At the PBE level, a cadmium-for-aluminum substitution (CdAl) (next to 3 As and 1 P) in Al₂PAs [R3m, rhombohedral] (1 in 14) (remark: doubtful: it includes the strain energy of another functional's geometry) shows a ΔE_sub of 1.84 eV. According to PBE, Te substituting for As in MgCdSi2As4 [I-4] (1 in 20) (remark: doubtful: it includes the strain energy of another functional's geometry) has a ΔE_sub of 0.82 eV. According to vdW-DF-cx, a cadmium-for-boron substitution (CdB) in cristobalite-type BPO₄ [I-4, tetragonal] (1 in 5) (remark: doubtful: it includes the strain energy of another functional's geometry) has a ΔE_sub of 6.07 eV. At the r2SCAN level, an antimony-for-tellurium substitution (SbTe) in CdBeSeTe [P3m1, trigonal] (1 in 9) (remark: doubtful: it includes the strain energy of another functional's geometry) shows a ΔE_sub of 1.92 eV. At the MACE-MPA-0 (machine-learned potential) level, In substituting for Mo (site 2 of 3) in ZrMo3Te8 [Pm] (1 in 6) (remark: doubtful: it includes the strain energy of another functional's geometry) shows a ΔE_sub of 1.25 eV. According to PBE, Cl substituting for O (next to 1 Ge and 2 Si) in GeSiO4 [Cmmm] (1 in 16) has a ΔE_sub of 5.22 eV. According to PBE, Ba substituting for Cs in vacancy-ordered double perovskite Cs2SnCl6 [Fm-3m] (1 in 8) has a ΔE_sub of -1.11 eV. According to PBE, a lead-for-indium substitution (PbIn) (site 2 of 4) in In₄AlP₅ [Cm, monoclinic] (1 in 12) (remark: doubtful: it includes the strain energy of another functional's geometry) has a ΔE_sub of 1.52 eV. According to PBE, Sn substituting for Al in Zr4CdAlC2 [P-6m2] (under -0.75% of biaxial strain in the (0001) plane, 1 in 4) has a ΔE_sub of -0.79 eV. According to optB88-vdW, a hafnium-for-lanthanum substitution (HfLa) in LaAgO₂ [R-3m, rhombohedral] (1 in 7) (remark: doubtful: it includes the strain energy of another functional's geometry) has a ΔE_sub of 0.70 eV. At the PBE level, a copper-for-ruthenium substitution (CuRu) in LaRu₂Al₂B [P4/mmm, tetragonal] (1 in 8) shows a ΔE_sub of 1.74 eV. According to PBEsol, Mg substituting for Ga in GaBP2 [P3m1] (1 in 9) has a ΔE_sub of 0.62 eV. At the MACE-MPA-0 (machine-learned potential) level, a hafnium-for-zirconium substitution (HfZr) in La₂Zr₂O₇ pyrochlore (1 in 8) shows a ΔE_sub of -0.74 eV. According to LDA, In substituting for Ge (site 2 of 3) in Ge3Bi2Te6 [Cm] (1 in 9) (remark: doubtful: it includes the strain energy of another functional's geometry) has a ΔE_sub of -0.38 eV. According to PBE, Sn substituting for As (site 2 of 2) in NbMoAs2 [P-3m1] (1 in 16) (remark: doubtful: it includes the strain energy of another functional's geometry) has a ΔE_sub of 1.57 eV. At the PET-MAD-S 1.6 (machine-learned potential) level, a hafnium-for-zirconium substitution (HfZr) in ZrCuSiAs [P4/nmm, tetragonal] (1 in 8) shows a ΔE_sub of 0.39 eV. According to PBEsol, Sn substituting for Sb (next to 1 B) in In3B2AlSb6 [P2] (1 in 12) has a ΔE_sub of 0.32 eV. At the SevenNet-l3i5+D3(BJ) (machine-learned potential) level, Cl substituting for Te in Mg3ZnTe4 [P-43m] (1 in 16) shows a ΔE_sub of -1.02 eV. According to PBEsol, an aluminum-for-silicon substitution (AlSi) (site 2 of 4) in TiSi₄C₅ [R3m, rhombohedral] (1 in 16) (remark: doubtful) has a ΔE_sub of 1.75 eV. At the PBEsol level, an antimony-for-germanium substitution (SbGe) (site 1 of 7) in SnGe₇C₄ [Cm, monoclinic] (1 in 21) shows a ΔE_sub of 0.85 eV. According to LDA, Bi substituting for Si (site 2 of 2) in Pd2Si [P31m] (1 in 9) (remark: doubtful: it includes the strain energy of another functional's geometry) has a ΔE_sub of 3.18 eV. According to LDA, substitutional selenium (SeP) in P [Cmce, orthorhombic] (1 in 24) has a ΔE_sub of 0.85 eV. According to PBEsol+D3(BJ), a sulfur-for-nitrogen substitution (SN) (next to 3 Sn and 1 Zn) in ZnSnN₂ [R3m, rhombohedral] (1 in 14) (remark: doubtful: it includes the strain energy of another functional's geometry) has a ΔE_sub of 0.69 eV. At the PBE level, a carbon-for-nitrogen substitution (CN) (site 1 of 2) in beta-Si₃N₄ (1 in 24) (remark: doubtful: it includes the strain energy of another functional's geometry) shows a ΔE_sub of 3.28 eV. According to SevenNet-0 (machine-learned potential), an oxygen-for-carbon substitution (OC) (site 2 of 6) in Hf₂Ta₃NbC₆ [Pm, monoclinic] (1 in 12) has a ΔE_sub of -2.90 eV. At the MACE-MPA-0 (machine-learned potential) level, Al substituting for Sn (next to 4 Ge) in Sn3CGe2 [P3m1] (1 in 12) shows a ΔE_sub of -0.11 eV. According to LDA, a cadmium-for-aluminum substitution (CdAl) in cubic Laves phase CaAl₂ (1 in 32) (remark: doubtful) has a ΔE_sub of 0.24 eV. According to PBEsol, Ge substituting for Si in ThTc2Si2 [I4/mmm] (under +1.6% of biaxial strain in the (001) plane (on the ordered crystal's own axes), 1 in 10) has a ΔE_sub of 0.52 eV. At the PBE level, substitutional arsenic (AsSi) in beta-tin Si [I4₁/amd, tetragonal] (1 in 32) shows a ΔE_sub of 0.33 eV. According to RPBE, a silicon-for-antimony substitution (SiSb) in In₂PSb [P3m1, trigonal] (under +0.5% of biaxial strain in the (0001) plane, 1 in 9) (remark: doubtful: it includes the strain energy of another functional's geometry) has a ΔE_sub of 0.44 eV. According to PBEsol, a tin-for-antimony substitution (SnSb) in InAlPSb [R3m, rhombohedral] (1 in 7) has a ΔE_sub of 0.48 eV. According to rev-vdW-DF2, a sulfur-for-iodine substitution (SI) in MoPI [P6₃mc, hexagonal] (1 in 8) has a ΔE_sub of -1.59 eV.